ordered W0.5Mo0.5SeTe (P3m1) / PBE+D3(BJ) / lattice constant a 3.382 Å / lattice parameter c 13.18 Å / D_calc 8.814 g cm⁻³ / ⟨dNN⟩ 2.597 Å
WTiV2O8 (tungsten titanium vanadium oxide) (P2/m), at 4 gigapascals / GGA-PBE / lattice constant a 4.662 Å / cell length b 2.889 Å / lattice parameter c 9.322 Å / D_calc 6.105 g cm⁻³ / ⟨dNN⟩ 1.930 Å / shortest V–neighbor distance in the first coordination shell 1.898 Å
TaVS5 (tantalum vanadium sulfide) (Pm) / GGA-PBEsol / lattice constant a 4.594 Å / cell length b 4.149 Å / lattice parameter c 7.345 Å / D_calc 4.654 g cm⁻³ / ⟨dNN⟩ 2.282 Å / conventional unit cell angle β 91.47 degrees
YScO3 (C2/m), at 12 GPa / GGA-PBE / lattice constant a 12.58 Å / cell length b 3.501 Å / lattice parameter c 6.004 Å / D_calc 5.162 g cm⁻³ / ⟨dNN⟩ 2.103 Å / average nearest-neighbor distance at the 7-coordinate Y site 2.288 Å; vs observed: YScO3 (perovskite, Pnma) at ambient pressure: density 4.931 g/cm³ (from unit-cell volume)